First-principles data

Formula	Symmetry	System	Theory	Mean atomic volume [Å3/atom]
Pt6AgAu	#123	SL with (m, n) = (1, 1)	LAK	17